Rh₂W in Immm
functional: PBEsol+DMFT
maximum long-time d-shell magnetic moment in the paramagnetic phase: 0.067 μB
max. instantaneous d moment: 1.266 μB
quasiparticle mass enhancement factor m*/mb: 1.112